1. Na2SrMnV2O8 [P21/c]: r2SCAN specific energy as a cathode for Na 353 Wh/kg